Computed values

Ag6AsPO8 (R3), -3% biaxial strain in the (10-10) plane by HSE06 (remark: doubtful) → E_strain 5.421 meV/atom, mean in-plane stress σ_∥ (positive = tensile) -1.565 GPa
PtPd₂Au (#123), (001) in-plane biaxial strain of +2% by HSE12s+SOC (remark: doubtful) → E_strain 4.431 meV/atom
Co2ZrSi2 (I4/mmm), +3% biaxial strain in the (100) plane by r2SCAN (remark: doubtful) → E_strain 25.98 meV/atom
W₃Mo₂ (#69), +1.5% uniaxial deformation along [001], cell otherwise fixed by LDA (remark: doubtful) → E_strain 5.520 meV/atom